Calculated properties

crystal & symmetry & system & theory & remark & result \\
\hline
the reaction SiHCl3* → SiHCl2* + Cl* on Ni-terminated δ-Ni2Si(100) (axes b < a < c) precovered with 5.7 CO per nm² & - & 1.05 nm² cell & rev-vdW-DF2 & this method missed its lab check on clean surfaces' barriers; the saddle has no imaginary mode on a rigid slab; the layer rearranges into a higher form than its reference, and a lower one may exist; the barrier may be too low, as DFT didn't follow the whole path & transition-state energy relative to the gas-phase reactant -0.13 eV; transition-state destabilisation relative to the clean surface, both energies referenced to the gas (positive = less stable) 1.18 eV \\
bare rutile SnO2(110) & - & ordered monolayer of the alcohol C8H18O (R-OH → RO* + H*, R = octyl, H* on a surface anion) & optB88-vdW on rev-vdW-DF2 geometries & not checked against measurements; sensitive to the slab's thickness; a small difference, which magnifies errors & reaction energy per additional molecule as coverage goes from 2.33 to 3.11 nm⁻² (negative if favourable) -2.2 eV \\
solid Er(C11H24N3)(C5H5)2 (C11H24N3 has SMILES CC(C)[N-]C(=NC(C)(C)C)NC(C)C) & - & molecular crystal, space group Pbca, 8 formula units per primitive cell & rev-vdW-DF2 & - & average length of the Er–N bonds 2.275 Å; average length of the Er–C bonds 2.646 Å; smallest intermolecular C–H separation 2.68 Å; closest intermolecular H···H contact 2.14 Å; closest intermolecular C···C contact 3.49 Å \\
m-ZrO$_2$ & - & Si-Hf pair (Si$_\text{Zr}$–Hf$_\text{Zr}$), charge -1, C1 symmetry, local vibrational mode: the 2nd highest of 2, mainly a stretch of O-Si & HSE06 at r²SCAN's lattice & its lab check passed, but had no case like this; may lie within the host's longitudinal optical band & vibrational frequency in the harmonic approximation 863 cm⁻¹ \\
MoOCl$_3$ + Si$_2$H$_6$ → Mo(SiH$_3$O)(SiH$_3$)Cl$_3$ (addition, gas phase) & - & - & CCSD(T)//ωB97X-D3(BJ) (ωB97X-V for some structures) & not checked against measurements; its basis overbinds saddles with such heavy atoms, so the barrier is probably too low & 298 K activation enthalpy for the doublet channel measured from the separated-reactant asymptote 76.4 kJ/mol \\
amorphous In-Ga-Zn oxide (In:Ga:Zn = 2:1:2) & - & In atom (bonded to 5 O at 2.07 to 2.23 Å) (the lower in coupling of 2 such), defect-free, quenched sample 5 & r²SCAN with semicore states & such values missed their lab check, which had only other elements; a learned potential made the glass & ¹¹⁵In quadrupolar coupling constant C_Q -216 MHz \\
AlH(CH$_3$)$_2$* ⟶ AlH(CH$_3$)* + CH$_3$* on Al/Rh-terminated RhAl(110) with a PF$_3$ areal density of 3.0 per nm² & - & 1.01 nm² cell & RPBE//rev-vdW-DF2 & a bond is so stretched that an adsorbate may be little more than its pieces; the layer rearranges into a higher form than its reference, and a lower one may exist & activation energy of the reverse reaction from the separately adsorbed products 0.82 eV \\
elementary step SiHF$_3$* → SiHF$_2$* + F* at the Si/Ti-terminated (0001) surface of Ti$_5$Si$_3$ & - & - & optB88-vdW//rev-vdW-DF2 & not checked against measurements; the program warned about an electronic state & ΔE of reaction with adsorbates at infinite separation -1.13 eV \\
monoclinic HfO2 & P21/c & Sn on Hf's site next to W on Hf's site, charge +1, spin 1/2, about C1 symmetry, nucleus: Hf with 7 O at 2.03 to 2.24 Å, 3.29 Å from the atom with the most spin & PBEsol on HSE06 geometries & - & net spin within the atom's Voronoi cell 0.001 electrons \\
substitutional nitrogen (N_O) with additional hydrogen near the a-SiO$_2$/a-InGaZnO$_4$ heterointerface & - & 6.5 Å into the amorphous InGaZnO4 from interface 1 & HSE & one site in one model; the passivant doesn't stay bonded at the defect; includes a wider rearrangement of the stack; an unsure charge correction; not checked against measurements & detachment energy of hydrogen as a free atom, with the charge state staying at +2 3.04 eV \\
a single Ni adatom on Rh(111) under 3% of biaxial compression & - & - & RPBE & the same calculation in r2SCAN+rVV10 missed its lab check on metal adatoms; functionals disagree on its spin & adatom adsorption energy E$_{ads}$ (gas-phase atom as zero, negative if bound) -3.205 eV \\
reaction Ir(cod)(Cp)* → Ir(cod)* + (Cp)* on Ir(111) precovered with 5.6 CO per nm² & - & 1.61 nm² cell, cod: 1,5-cyclooctadiene & RPBE//rev-vdW-DF2 & the path may rise further; any barrier to entering the layer is left out; only an estimate, as no saddle converged & transition-state energy relative to the gas-phase reactant 1.64 eV \\
freestanding (110)-oriented rutile TiO$_2$ (P42/mnm) film 6 cation layers thick & - & 2×1 cell, bare, doped with 2 Ga for Ti and 1 O vacancy per 38 Å² cell, dopants in the second cation layer & one-shot HSE06 on r²SCAN+rVV10 orbitals and geometries & the same calculation in r2SCAN+rVV10 missed its lab check & Ga dopant segregation energy referenced to the mid-film position, negative for favorable segregation 0.042 eV per Ga \\
InGaZnO$_4$ & P2/m, monoclinic & vacancy-Hf pair (V$_\text{Ga}$–Hf$_\text{In}$), with its cations ordered, on the In site with 6 O neighbours at a mean 2.19 Å, net spin 2 μB at charge 0 and 1 μB at charge -1 & r²SCAN + one-dimensional multiphonon theory with HSE06 coupling & one charge is never the lowest (negative U); from an extrapolated curve; such values missed their lab check badly, and real capture can be far faster & direct multiphonon-emission cross section for conduction-band electron capture at 300 K, q = 0 5.6e-21 cm² \\
Os$_2$Al$_3$ & I4/mmm, tetragonal & freestanding (110) thin film (t = 0.88 nm), 4 atomic layers, 300 K, current along [1-10] & RPBE on rescaled r²SCAN geometries & not checked against measurements & ballistic Landauer conductance per width 8.01 G₀/nm; ballistic conductance normalised to cross-sectional area 0.698 ×10¹⁵ S/m²; ballistic conductance per unit area relative to bulk 1.25; electrical conductivity normalized to the bulk value for the same constant relaxation time 0.685 \\
gas-phase dissociative ionization e⁻ + Al(NMe2)3 → Al(NMe2)2 + NMe2⁺ (rearranged) + 2 e⁻ & - & - & CCSD(T)//ωB97X-D3(BJ) & not checked against measurements & thermodynamic threshold energy at 0 K 9.76 eV \\
bare monoclinic WO3(001) & - & etch step *OH + *OH → *O + H2O(g) (H2O forming from OH and a neighbouring OH; once the site has reacted with 2 HF), 1.08 nm² cell & HSE06-D3(BJ)//r²SCAN+rVV10 & not checked against measurements; a better way to the gas may need less; the initial surface may have a lower form & overall barrier including desorption (largest rise from any state to a later one) 2.02 eV \\
alpha-Ge & - & Be on a lattice site, at the measured lattice, charge -2, Td symmetry, atom: the defect's Be, with 4 Ge as neighbours & r²SCAN & - & on-site force constant along the stiffest axis (all other atoms fixed) 8.71 eV/Å²; intermediate principal value of the onsite force-constant tensor Φ$_{ii}$ (all other atoms clamped) 8.70 eV/Å²; lowest eigenvalue of the single-atom Hessian (all other atoms frozen) 8.67 eV/Å² \\
amorphous 4:1:1 indium-gallium-zinc oxide & - & Zn atom (bonded to 4 O; 3.39 Å from the defect) at an O vacancy (charge +2; the missing O was bonded to 3 In; nearest metals In at 2.3 Å, In at 2.5 Å, In at 2.8 Å, In at 3.0 Å and In at 3.1 Å) & LAK on r²SCAN geometries & such values missed their lab check; a learned potential made the glass & ⁶⁷Zn C_Q -25.8 MHz \\
clean Mo(110) & - & Cl atom (in Cl4Ta; bonded to Ta, and to Mo of the surface; one of 2 alike) of the adsorbed product of the step TaCl5 → TaCl4* + Cl*, coverage 0.89 per nm² & PBEsol ΔSCF on r²SCAN+rVV10 geometries & not checked against measurements; the product may have lower forms & ΔE$_B$(Cl 2p3/2) + Φ(adsorbate-free surface), relative to the average over 5 Cl bonded to Ta in gaseous TaCl$_5$ -2.09 eV \\
rearranged form of amorphous SiO2 with free OH, then modified (added HCl: 4.1 per nm²) & - & recoil ejection of SiCl2 from the surface, kick along the outward normal to the group SiCl2 as a whole, which has 2 Si-O bonds to the surface and whose Si lies 1.29 Å below the highest atom, 1.45 nm² cell at 0 K, one trajectory after a recoil of 32.21 eV & r²SCAN molecular dynamics & a learned potential made the glass & increase in potential energy at t = 56.72 fs 15.09 eV; increase in potential energy at t = 67.22 fs 16.43 eV; increase in potential energy at t = 76.22 fs 17.58 eV; increase in potential energy at t = 86.72 fs 17.58 eV \\
TiAl & P4/mmm, tetragonal & freestanding (110) thin film (t = 1.27 nm), indices of the four-atom cell, 9 atomic layers, both faces Al-terminated & PBEsol on rescaled r²SCAN geometries & not checked against measurements & E − E$_{bulk}$ per atom (0 K, μ of excess atoms set to that of metallic Al) 0.220 eV/atom; surface energy per nominal area at 0 K (excess atoms referenced to Al metal) 1.41 J/m2 \\
O$_3$* on tmm-precovered Ru(10$\bar{1}$5) (2.2 tmm/nm²) & - & 1.35 nm² cell, tmm: trimethylenemethane & rev-vdW-DF2 & an adsorbed state may be short-lived; it may split as it lands; the layer has a lower arrangement that the search missed; the search may have missed a lower arrangement of the layer & shortest O–Ru bond length between adsorbate and surface 1.91 Å; adsorbate O–O bond length 1.43 Å \\
amorphous In-Ga-Zn oxide (In:Ga:Zn = 2:3:1) & - & O atom (of a hydroxyl; neighbours Zn at 2.05 Å (which has 4 O), In at 2.16 Å (4 O); H at 0.968 Å; 0.97 Å from the defect) at interstitial H (charge -1; as a hydroxyl; nearest metals Zn at 2.4 Å, Zn at 2.5 Å, In at 2.6 Å, Ga at 2.9 Å and Ga at 3.3 Å) & r²SCAN & not checked against measurements; a learned potential made the glass; metals trap two of the electrons, and in HSE06 such forms are almost never as stable as charge +1; includes a lasting rearrangement of the glass; without the cell's charged background, about 0.2 eV higher per unit of positive charge; with the core hole its sign may differ & initial-state contribution to the O 1s binding energy shift from the average over O atoms in the defect-free film -0.09 eV; ΔE$_B$(O 1s, initial state) with respect to the same site in the defect-free cell 0.92 eV \\
the gas-phase protolysis HfI4 + PH3 → Hf(PH2)I3 + HI & - & - & ωB97X-D3(BJ) & - & activation entropy at 298 K and 1 bar relative to the separated reactants on the singlet surface -131.4 J/(mol K); vibrational zero-point component of Δ‡H on the singlet PES referenced to the separated reactants -3.9 kJ/mol \\
isolated Ta adatom on Pt(111) under 1.5% biaxial compressive strain & - & - & transition-state theory on r²SCAN+rVV10 & not checked against measurements; the program warned about an electronic state & single-path hopping rate in the most favorable direction at 25 °C 8.4e+09 s⁻¹; single-path hopping rate in the most favorable direction at 100 °C 2.8e+10 s⁻¹; single-path hopping rate in the most favorable direction at 250 °C 1.1e+11 s⁻¹ \\
wurtzite AlN with Ca on 16.7% of the cation sites and Zr on 16.7% of the cation sites & - & (0001) film at -1% biaxial strain, one quasi-random Al32Ca8Zr8N48 cell, uniform polarization reversal through the layered hexagonal structure & GGA-PBEsol & not checked against measurements & ferroelectric switching barrier 321.7 meV per formula unit; energy of the switched state relative to the initial state, with the dopant sites unchanged -14.9 meV per formula unit; P$_s$ = ΔP/2 along the c axis 116.0 μC/cm² \\
a layer of atomic O on the Al-terminated RuAl(100) surface & - & 9.8 O atoms/nm² & r²SCAN+rVV10 on rescaled rev-vdW-DF2 geometries & the same calculation in rev-vdW-DF2 missed its lab check on pure metals; the layer reconstructs the surface, and other reconstructions may be lower & mean E$_{ads}$ per O from H$_2$O(g) with release of H$_2$(g), negative for exothermic adsorption -1.14 eV \\
a single Pb adatom on monolayer WS2 & - & - & r²SCAN+rVV10 & - & shortest adatom–S bond length at the saddle point of the hop with the lowest activation energy 3.08 Å; vertical distance above the clean surface's outermost atom at the saddle of the minimum-barrier hop 2.64 Å; Bader charge in the transition state (TS) of the easiest hop 0.27 e; adatom local spin magnetic moment, magnitude, by Hirshfeld analysis at the saddle of the minimum-barrier hop 1.45 Bohr magnetons \\
P-doped ZnSe (F-43m, 6.25% of Se sites substituted, 1.4×10²¹ cm⁻³) & - & periodic array of neutral dopants, at the undoped r2SCAN lattice, no spin-orbit coupling & LAK on r²SCAN geometries & not checked against measurements & ratio of free-hole concentration to dopant concentration 1 \\
β-Ga$_2$O$_3$ & C2/m, monoclinic & substitutional Ce impurity at the Ga site, octahedral Ga site, charge +1, no free-carrier scattering, 1e20 defects/cm³, averaged over directions & r²SCAN + T-matrix and Boltzmann transport & this method missed its lab check on dopants that give free carriers; the defect's scattering is probably a little low & 300 K lattice thermal conductivity with phonon MFPs boundary-limited to 20 nm 5.11 W m⁻¹ K⁻¹; 300 K lattice thermal conductivity with phonon MFPs boundary-limited to 100 nm 7.49 W m⁻¹ K⁻¹; 300 K lattice thermal conductivity with phonon MFPs boundary-limited to 1000 nm 10.5 W m⁻¹ K⁻¹ \\
a-InGaO (In:Ga = 2:1) & - & In atom (bonded to 4 O and 1 H; to 6 O without the defect; 2.01 Å from the defect) at an O vacancy with one H 4.4 Å away (charge +1; as H on metal; the missing O was bonded to 1 In and 2 Ga; the metals nearest to the vacant site are Ga at 2.1 Å, Ga at 2.5 Å, In at 2.7 Å, In at 3.1 Å and Ga at 3.2 Å) & r²SCAN & not checked against measurements; a learned potential made the glass; without the cell's charged background, about 0.2 eV higher per unit of positive charge; with the core hole its sign may differ & initial-state contribution to the In 1s binding energy shift from the average over In atoms in the defect-free film 0.34 eV; ΔE$_B$(In 1s, initial state) with respect to the same site in the defect-free cell 0.44 eV \\